SiH3(NMe2) adsorbed on amorphous HfO2 with 6.7 OH per nm², molecular adsorption, coverage 0.84 nm⁻² by RPA+rSE@PBEsol//r²SCAN+rVV10 (remark: not checked against measurements; one small patch, and a learned potential made the glass) => adsorption energy (negative if bound) -1.12 eV
bare Ru(0001) surface, C atom (bonded to H, O and 2 C) of intact adsorbed iPrOH, coverage 0.99 × 10¹⁴ cm⁻² by r²SCAN+rVV10 => C–H bond length 1.11 Å, C–O bond length 1.46 Å, shortest C–C bond 1.50 Å, largest bond length d(C–C) 1.51 Å, z coordinate relative to the highest non-hydrogen atom of the slab without adsorbate 3.0 Å
O vacancy with 2 La in place of 2 Hf beside it near the interface of monoclinic HfO2(001) on amorphous SiO2, m-HfO2 side of interface 1, defect-interface separation 0.7 Å by HSE06 hybrid DFT (remark: one site in one model; this method missed its lab check) => 139La isotropic hyperfine interaction at the main spin-bearing atom, charge state -3 610.0 MHz
alpha-arsenic(III) telluride, Zn_As, 4i Wyckoff site, 6 Te neighbours, mean distance 2.88 Å, chemical potentials set to the elemental phases by rev-vdW-DF2 with HSE06 band edges (remark: not checked against measurements) => formation energy (EF = Eg/2) -0.24 eV, favored charge state for the Fermi level at the gap center -1 e
MoO2Br2* → MoO2Br* + Br* on Mo(110) already carrying 10.7 × 10¹⁴ NH/cm², in-plane cell area 1.12 nm² by rev-vdW-DF2 (remark: this method missed its lab check on clean surfaces' barriers; the layer rearranges into a higher form than its reference, and a lower one may exist; the barrier may be far too high, as the path may not begin at the reactant's lowest pose; the saddle has no imaginary mode on a rigid slab) => activation barrier relative to the adsorbed reactant 0.85 eV
the gas-phase dissociative electron attachment e⁻ + GeH(NH2) → Ge(NH2) + H⁻ by CCSD(T)//ωB97X-D3(BJ) (remark: not checked against measurements) => 0 K thermochemical threshold energy 2.23 eV
extra K atom in porous organosilicate glass (SiCOH) with two methyl groups to three Si, charge 0 e, most stable site in each amorphous cell, cell-averaged by r2SCAN meta-GGA (remark: the glass is a bond-switching model; charge or spin leaves the guest in some cells) => K Bader charge 0.42 e, total magnetic moment 1 μ_B
a-Si3N4 with 4.3 NH2/nm² and 4.3 NH/nm², etch step (*N)3SiF + HF(g) + NH3(g) → (*N)2SiF2 + *NH + NH3(g) (HF breaking the Si-N back bond, with NH3 as the proton's relay), Si center, neighbors before reaction F (1.61 Å), N (1.74 Å), N (1.74 Å) and N (1.75 Å), scission of the 1.74 Å bond, 1.16 nm² cell by transition-state theory on RPBE//r²SCAN+rVV10 (remark: r2SCAN+rVV10 missed its lab check on barriers; a higher saddle may lie on the way; its edge-sharing tetrahedra may be unusually reactive; one patch of a glass that a learned potential made; one site of one small amorphous model; the surface is metastable, as it has a lower form) => log10 of the rate constant in s⁻¹ for reaction from the adsorbed state at 25 °C -29.6, log10 of the rate constant in s⁻¹ for reaction from the adsorbed state at 250 °C -11.7, log10 of the rate constant in s⁻¹ for reaction from the adsorbed state at 600 °C -2.2
the reaction CH3Br* → CH3* + Br* on Si-terminated hexagonal MoSi2(10-11) by harmonic transition-state theory on RPBE//rev-vdW-DF2 (remark: the surface itself rearranges) => lg(k_rev/s⁻¹) at 300 °C, site-normalised, unit coverages -9.1
Ir(111) with adsorbed COOH by optB88-vdW//rev-vdW-DF2 (remark: the same calculation in rev-vdW-DF2 missed its lab check) => formation energy referenced to gas-phase H2O, CH4 and H2 0.98 eV
a-InGaZnO4, O atom (bonded to 2 Ga and 1 Zn; 3.83 Å from the defect) at an O vacancy holding one H (charge -1; as H on metal; the missing O was bonded to 2 Ga and 1 Zn; nearest metals Ga at 1.6 Å, Zn at 1.6 Å, Ga at 1.9 Å, Zn at 3.6 Å and Ga at 3.8 Å) by HSE06 on r²SCAN geometries (remark: such values missed their lab check; a learned potential made the glass; metals trap two of the electrons, and in HSE06 such forms are almost never as stable as charge +1; includes a lasting rearrangement of the glass) => NQCC C_Q for ¹⁷O 4.76 MHz
diamond cubic Si (Fd-3m), interstitial Mg, net spin 0 μB at charge +2 and 1 μB at charge +1 by HISS (remark: depends on the cell's size; such values missed their lab check) => Eem^vert (e⁻ capture, initial q = +2) 0.25 eV, vertical photoionisation energy for electron release from charge state +1 0.26 eV, vertical optical emission energy, defect to valence band, charge +1 before capture 1.16 eV, optical ionization energy (vertical) for hole detrapping from charge +2 1.17 eV
monoclinic (P21/c) HfO2 with Al on 18.8% of the cation sites and compensating vacancies on 4.69% of the O sites, stress-free, one quasi-random Hf26Al6O61 cell by r²SCAN+rVV10 (remark: not checked against measurements) => min(apc, bpc, cpc) 5.063 Å, length of the middle pseudocubic axis 5.074 Å, largest pseudocubic lattice parameter 5.246 Å
ScAl (Pm-3m), H trapped at a vacancy of Al, H next to 1 Al and 4 Sc by r2SCAN meta-GGA (remark: rough, from a coarse k-mesh) => defect relaxation volume -3.8 Å³
conversion of RhH(PF3)4(g) + AlH(CH3)2(g) into RhAl(s) + 4 PF3(g) + 2 CH4(g) by ωB97M(2) with measured sublimation enthalpies and rev-vdW-DF2's formation energy of the solid (remark: the same calculation in ωB97M-V missed its lab check) => reaction enthalpy at 298 K -1.58 eV
substitutional K on the Ti site in amorphous Ti42C17N41, mean of the per-site values by PBEsol on r²SCAN geometries (remark: not checked against measurements; a learned potential made the glass; some hops differ from the host atom's; only 1 site gave a value; sites were chosen for an easy hop of the host's atom) => vacancy-mechanism activation energy referenced to Ti self-diffusion, ΔEm − Eb with Eb positive for attraction -1.00 eV
rutile TiO2 with 1 Ti replaced by Si in a supercell of 8 formula units, coherent (101) epilayer on MoO2 substrate, SG P1, ideal rutile crystal axes, single domain, 0 K, const. strain by GGA-PBEsol (remark: the same calculation in r2SCAN+rVV10 missed its lab check; the cell is polar, so this may be a frozen ferroelectric's response; undoped rutile TiO2 comes out much too soft) => effective dielectric constant perpendicular to the film plane over a ±1 MV/cm field range 60.4, out-of-plane polarization change ΔP⊥ under a field of 1 MV/cm applied in the stiffer sense 5.22 μC/cm², energy-storage density W at 1 MV/cm normal to the film in the stiffer sense 2.60 J/cm³
clean silicon (001) 2×1 surface with one arsenic atom just beneath the site, reaction SiH3CH3(g) → SiH2CH3* + H* (dissociative adsorption) at the two atoms of one dimer (bare Si and bare Si), A = 2.36 nm² per surface cell by RPBE//r²SCAN+rVV10 (remark: r2SCAN+rVV10 missed its lab check on barriers; its electronic state is in doubt) => barrier height referenced to the adsorbed state 0.24 eV, energy of the transition state above the separated reactants 0.38 eV, reverse activation energy 1.82 eV, effective energy barrier (largest climb from any state to any later state on the path) 0.38 eV
gas-phase reaction Ti(MeCp)(NMe2)3 → Ti(MeCp)H(NMe2)2 + MeN=CH2 by ωB97M-V//PBE0-D3(BJ) (remark: not checked against measurements) => enthalpy of activation at 298 K (one step) 208.6 kJ mol⁻¹, activation Gibbs energy ΔG‡ at 298 K and 1 bar for a single step 216 kJ mol⁻¹, activation Gibbs energy ΔG‡ at 500 K and 1 bar for a single step 220 kJ mol⁻¹, activation Gibbs energy ΔG‡ at 700 K and 1 bar for a single step 223 kJ mol⁻¹
gas-phase ion-pair formation e⁻ + Mo(CO)4(SMe2) → Mo(CO)3(SMe2)⁻ + CO⁺ + e⁻ by r²SCAN-D4//ωB97X-D3(BJ) (remark: not checked against measurements) => 0 K thermochemical threshold energy 14.47 eV
bare Cu(111), trichloro(cyclopentadienyl)hafnium adsorbed on a full inhibitor layer of butanethiol (bound by BuSH → C4H9S* + ½ H2; 6.1 per nm²), less one molecule per cell,, 1.48 nm² cell by transition-state theory on optB88-vdW//r²SCAN+rVV10 (remark: not checked against measurements; with estimated vibrations) => decadic logarithm of the molecular desorption rate constant in s⁻¹ at 150 °C 10.0, decadic logarithm of the molecular desorption rate constant in s⁻¹ at 250 °C 11.5, decadic logarithm of the molecular desorption rate constant in s⁻¹ at 350 °C 12.5
orthorhombic Au3Zr (Pmmn), a < b setting by HSE06 hybrid DFT (remark: not checked against measurements) => Fermi surface area (both spin channels included) 21.4 Å⁻², ⟨vF⟩ 6.45 ×10⁵ m/s, Fermi-level DOS per atom 0.403 states/(eV atom)
hydrogenated amorphous silicon carbide (SiC:H) with 42% H (modelled as Si40C44H60), reaction Si-H + HCl → Si-Cl + H2 of one molecule with one Si-H bond, at one 1.49 Å bond picked for a low transition state and for a low product, with the attacked Si bonded to 1 H and 3 C, and the leaving H to 1 Si, in the product by r²SCAN+rVV10 (remark: the glass is a bond-switching model) => distance between the attacked Si and the Cl of the molecule 2.10 Å
β-gallia, Li_Ga, tetrahedrally coordinated Ga site, charge state -2, free-carrier scattering neglected, defect concentration 1 × 10²⁰ cm⁻³, directionally averaged by HSE06 (partly with r²SCAN force constants) + T-matrix and Boltzmann transport (remark: the same calculation in r2SCAN missed its lab check on dopants that give free carriers; the defect's scattering is probably a little low; the change in the bonds probably reaches beyond the atoms calculated) => κL (300 K, boundary MFP 20 nm) 5.05 W/(m K), κL (300 K, boundary MFP 100 nm) 7.93 W/(m K), κL (300 K, boundary MFP 1000 nm) 11.9 W/(m K)